Simulation summary

[DFT (r2SCAN)] Al3 Ga2 Mg3 Pd1 [No. 157], neutral magnesium-site vacancy (V_Mg), relative to the pure elements, supercell of 27 atoms: formation energy = 1.46 eV
[hybrid DFT (HSE06)] Ti2RuRh [Fm-3m], neutral H interstitial, 32-atom cell, from the pure elements (remark: doubtful: it includes the strain energy of another functional's geometry): formation energy = 0.07 eV
[MS-PBEl] O4 Ta1 V1 [No. 13], neutral native oxygen interstitial (Oᵢ), relative to the pure elements, supercell of 24 atoms (remark: doubtful: it includes the strain energy of another functional's geometry): formation energy = 1.57 eV
[r²SCAN+rVV10] ordered AlTa₀.₅Nb₀.₅O₄ [No. 8], neutral helium at an interstitial site (Heᵢ), relative to the pure elements, supercell of 36 atoms (remark: doubtful: it includes the strain energy of another functional's geometry): formation energy = 0.12 eV
[DFT (r2SCAN)] Ag12 Au3 In1 [No. 123], neutral krypton at an interstitial site (Krᵢ), relative to the pure elements, supercell of 32 atoms: formation energy = 7.22 eV
[DFT (r2SCAN)] SrBi2HfO6 [R3], neutral O interstitial, 30-atom cell, from the pure elements: formation energy = 0.56 eV
[DFT (r2SCAN)] Cu3 S4 Ti1 [No. 121], neutral titanium-site vacancy (V_Ti), relative to the pure elements, supercell of 32 atoms: formation energy = 6.10 eV
[DFT (PBEsol)] Al1 O3 Y1 [No. 167], neutral aluminum-site vacancy (V_Al), relative to the pure elements, supercell of 40 atoms: formation energy = 12.36 eV